DFT results

Q: What does PBEsol+DMFT give for Fe2Pd2Ni5 (space group C2/m) (+1.5% biaxial strain in the (010) plane)?
A: The largest paramagnetic-state d-shell local moment at long times is 2.644 μ_B and the largest equal-time local magnetic moment of any d shell is 2.833 μ_B.

Q: What does DFT-HSE06 give for orthorhombic VPd2Au (space group Cmcm) (remark: not the ground state)?
A: The calculated electronic band gap is 0.00 eV.

Q: What does DFT-PBEsol give for tetragonal YCr2Si2 (space group I4/mmm)?
A: The density of states N(E) averaged over approximately E_F ± 0.2 eV is 0.436 states/eV per atom and the maximum spin magnetic moment on a single atom is 1.744 μ_B.

Task: estimate the DFT-r2SCAN result for Nb10Pb7 (space group P-31m) (-1.6% biaxial strain in the (0001) plane).
Answer: out-of-plane strain ε_⊥ for the (0001) orientation 2.181 %

Task: estimate the MACE-MPA-0 (machine-learned potential) result for Zr2NiGa (space group P4/mmm) (remark: without LO-TO splitting).
Answer: top zone-centre optical mode 161 1/cm

Q: What does PET-OMAD-S (machine-learned potential) give for orthorhombic SrMgSn2Se4 (space group Imma) (Imma-type order, 46% pairs of dissimilar atoms)?
A: The energy relative to the P2/m ordering is -0.075 meV/atom.

Q: What does PET-OMat-S (machine-learned potential) give for monoclinic CaN6 (space group P21/m)?
A: The E_form is -0.23 eV per atom.
Measurements on CaN6 (Fddd) find a formation enthalpy of 3.5 kcal/mol (298 K).

Q: What does DFT-HSE06 give for tetragonal VIr4Pd3 (space group I4/mmm)?
A: The E_form is -0.12 eV per atom.

Task: estimate the PET-MAD-S 1.6 (machine-learned potential) result for orthorhombic Zr6AlCrO2 (space group Amm2).
Answer: V/N 16.9 Å3/atom

Q: What does MS1 give for orthorhombic TaMnNi5Rh (space group Pmmm) (-0.8% axial strain in the [010] direction)?
A: The calculated electronic band gap is 0.00 eV.

Q: What does BEEF-vdW give for tetragonal Ta3As2 (space group P4/m)?
A: The density of states N(E) averaged over approximately E_F ± 0.4 eV is 0.525 states/eV per atom.

Q: What does HSEsol give for Ni12AlSb3 (space group P4/mmm)?
A: The density of states N(E) averaged over approximately E_F ± 0.4 eV is 0.365 states/eV per atom.